With DFT (r2SCAN), we obtain for WMn2B2 in Amm2 a mean atomic volume of 10 A^3/atom.
With DFT (r2SCAN), we obtain for Ba2EuTaO6 in Fm-3m a magnetic moment per atom of 0.6 Bohr magnetons per atom.
Calculations on chromous iodide (CrI2) in Pmmn with DFT-PBE yield a magnetic moment per atom of 0.0 Bohr magnetons per atom.
With DFT (r2SCAN), we obtain for AcFe5As3 in P21/m a mean atomic volume of 17 A^3/atom.